At the DFT-r2SCAN level, LiBiS2 (I4_1/amd) shows an energy of formation of -0.84 eV/atom.
According to DFT-r2SCAN, K6CaCl8 (Fm-3m) has an energy of formation of -2.35 eV/atom.
According to r2SCAN+rVV10, CrKr2F10 (R-3m) has an energy of formation of -1.22 eV/atom.
At the DFT-r2SCAN level, Al4Zr3O12 (P4/nbm) shows an energy of formation of -3.44 eV/atom.